r²SCAN run on Ta₁₂C₇N in R3 finished: formation energy = -0.70 eV/atom
r²SCAN run on TlBi in P21/m, (012) surface (remark: perhaps lowered by a distortion) finished: surface energy = 0.23 J/m2
r²SCAN run on Fe3Pd in P4/mmm finished: density = 8.89 g/cm³, energy above competing phases = 13 meV/atom, cohesive energy = 4.57 eV/atom, states at Fermi level = 0.76 per eV per atom
anisotropic Eliashberg theory in PBEsol run on ordered W₀.₂₅Mo₀.₇₅Re in Pmm2 finished: superconducting temperature by anisotropic Eliashberg theory = 16.0 K
r2SCAN+U run on β-NiB₄O₇ finished: density = 3.97 g/cm³, energy above competing phases = 5 meV/atom
perturbation theory (r2SCAN) run on kesterite-type Ag₂ZnGeSe₄, temperature: 600, bands: hse06, carriers: electrons, doping: 19 finished: electronic permittivity, as AMSET was given it = 8.4
r2SCAN+rVV10 run on CuZn₂GaS₄ in I4̄, temperature: 300 finished: lattice thermal conductivity in its best direction at 300 K by the Boltzmann equation in r2SCAN = 17.67 W/(m K), mean lattice thermal conductivity with one isotope of each element at 300 K by the Boltzmann equation in r2SCAN = 17.89 W/(m K), share of the heat-carrying phonons' scattering that is by four-phonon collisions at 300 K by the Boltzmann equation in r2SCAN = 16.0 %, free path beyond which half of the heat is carried at 300 K by the Boltzmann equation in r2SCAN = 287.2 nm, lattice thermal conductivity along a at 300 K by the Boltzmann equation in r2SCAN = 17.67 W/(m K), lattice thermal conductivity along b at 300 K by the Boltzmann equation in r2SCAN = 17.67 W/(m K)
G0W0 from r2SCAN run on PtZn4 in I4/m finished: lifetime of electrons at 2 eV by G0W0 = 15.8 fs, inelastic mean free path of electrons at 2 eV by G0W0 = 16.3 nm, inelastic mean free path of electrons at 5 eV by G0W0 = 4.0 nm, lifetime of holes at 2 eV by G0W0 = 13.2 fs, inelastic mean free path of holes at 2 eV by G0W0 = 9.3 nm
HSE06 run on Cs4BaSr3As4O12 in P1 finished: lattice thermal conductivity along a at 300 K by the Boltzmann equation in HSE06 = 0.33 W/(m K), lattice thermal conductivity along b at 300 K by the Boltzmann equation in HSE06 = 0.67 W/(m K), lattice thermal conductivity along c at 300 K by the Boltzmann equation in HSE06 = 0.40 W/(m K), free path beyond which half of the heat is carried at 300 K by the Boltzmann equation in HSE06 = 4.4 nm, mean lattice thermal conductivity with one isotope of each element at 300 K by the Boltzmann equation in HSE06 = 0.46 W/(m K), share of the heat-carrying phonons' scattering that is by four-phonon collisions at 300 K by the Boltzmann equation in HSE06 = 28.4 %
r2SCAN+DMFT at 600 K with a fixed double counting, paramagnetic, with an assumed rate for phonons run on MnCuSb in F4̄3m, double counting: fixed, bands: r2scan, kelvin: 600 finished: resistivity at 600 K by DMFT = 401 μΩ cm, Seebeck coefficient at 600 K by DMFT = 23 μV/K
phonons at Γ and the response to a field (r2SCAN) run on Co₃RhSn₃Ge₃Te₆ in R3 finished: static permittivity, as AMSET was given it = 30.3, polar phonon's effective energy = 24 meV
r2SCAN+rVV10 run on Cs₂AlBi₂ in Pnma finished: volume = 44.6 Å³/atom
r²SCAN run on Hf₄NiSi in P4/mcc finished: formation energy = -0.52 eV/atom
r²SCAN run on KFeS2 in C2/c finished: calculated band gap = 1.26 eV [experiment: band gap = 0.35 eV]
r2SCAN+U+rVV10 run on HfV₂O₇ in R3̄ finished: bulk modulus = 18 GPa
r²SCAN run on GdMnFeO₅ in Pbam finished: density = 6.44 g/cm³, energy above competing phases = -37 meV/atom, cohesive energy = 5.80 eV/atom
an independent-particle absorption spectrum (r2SCAN, shifted to HSE06's gap) run on KB₃S₅ in C2, gap: HSE06, wavelength: 589, thickness: 500 finished: calculated height of the onset of absorption above the band gap = 0.09 eV, refractive index at 589 nm = 2.19, birefringence at 589 nm = 0.501
Boltzmann equation in r2SCAN run on LiMg2AlS4 in I-42m, temperature: 300 finished: mean lattice thermal conductivity at 300 K by the Boltzmann equation in r2SCAN = 18.42 W/(m K), lattice thermal conductivity in r2SCAN at 300 K in the worst direction = 17.1 W/(m K), ratio of the best direction's lattice thermal conductivity to the worst's at 300 K by the Boltzmann equation in r2SCAN = 1.23, mean width of the phonons, as a share of their frequency, at 300 K by the Boltzmann equation in r2SCAN = 0.84 %, share of the lattice thermal conductivity that is tunnelling between modes at 300 K by the Boltzmann equation in r2SCAN = 0.95 %
r2SCAN with the coupling to phonons run on Tc3N in P-3m1, spin-orbit: if heavy finished: Sommerfeld coefficient γ in r2SCAN, with any correction for spin-orbit coupling = 9.29 mJ/(mol K²)
r²SCAN run on Sr₂FeCrAsO₃ in P4/nmm finished: largest atomic moment = 2.87 μB, magnetisation = 0.00 T, lead of parallel spins over the best other order = -142 meV per magnetic atom
Boltzmann equation in r2SCAN run on Hf₃N₄ in Cmcm, temperature: 300 finished: mean lattice thermal conductivity at 300 K by the Boltzmann equation in r2SCAN = 10.55 W/(m K), lattice thermal conductivity in r2SCAN at 300 K in the worst direction = 7.00 W/(m K), ratio of the lattice thermal conductivity in r2SCAN at 300 K in the best direction to that in the worst = 2.4, mean width of the phonons, as a share of their frequency, in r2SCAN at 300 K = 2.0 %, share of the lattice thermal conductivity that is tunnelling between modes at 300 K by the Boltzmann equation in r2SCAN = 4.74 %
PBEsol run on HfTaN in P4/nmm finished: bulk modulus = 239 GPa
PBEsol run on Ti₂Ta₂WN₆ in C2/m finished: bulk modulus = 306 GPa
r²SCAN run on IrGaSi in Cmce finished: shear modulus = 100 GPa, Young's modulus = 252 GPa